Q: What does r2SCAN+SOC give for AgYMg4(001) [Pmma, No. 51] (22.9 Å thick) (remark: doubtful: it includes the strain energy of another functional's geometry)?
A: The surface energy is 1.01 J/m2.

Task: estimate the PBEsol result for GaInPSb(010) [Cm, No. 8] (10.6 Å thick).
Answer: surface energy 0.51 J/m2

Task: estimate the r2SCAN+rVV10 result for MgRb2Cl2I2(100) [I4/mmm, No. 139] (12.7 Å thick).
Answer: surface energy 0.29 J/m2

Q: What does r2SCAN give for IrV2Te6(010) [C2/m, No. 12] (7.9 Å thick) (remark: doubtful)?
A: The surface energy is 0.73 J/m2.

Task: estimate the PBEsol result for the (001) surface of Mn2Ge [I4/mmm] (12.3 Å film).
Answer: surface energy 1.09 J/m2

Task: estimate the PBEsol result for ordered Mg0.8Zn0.2Se(11-20) [R3m, No. 160] (6.2 Å thick).
Answer: surface energy 0.50 J/m2

Task: estimate the PET-OMAD-S (machine-learned potential) result for Au4Pd2Ti(100) [C2/m, No. 12] (4.5 Å thick).
Answer: surface energy 1.57 J/m2

Task: estimate the SevenNet-0 (machine-learned potential) result for the (001) surface of Fe2Ir [Cmcm] (10.1 Å film) (remark: not the ground state).
Answer: surface energy 1.67 J/m2

Task: estimate the r2SCAN result for IrBaP(001) [Cmce, No. 64] (11.5 Å thick).
Answer: surface energy 1.41 J/m2

Measurements on InAs (F-43m) find a surface energy of 0.43 J/m² (single crystal, (110) face, indentation).
Q: What does vdW-DF-cx give for the (110) surface of rock-salt InAs [Fm-3m] (8.0 Å film) (remark: doubtful: it includes the strain energy of another functional's geometry)?
A: The surface energy is 0.71 J/m2.

Q: What does LDA give for the (11-20) surface of InGa3AsSb3 [R3m] (10.8 Å film) (remark: doubtful: it includes the strain energy of another functional's geometry)?
A: The surface energy is 0.57 J/m2.

Q: What does HSE06 give for the (010) surface of Li3NbO4 [Pmn21] (11.2 Å film)?
A: The surface energy is 0.43 J/m2.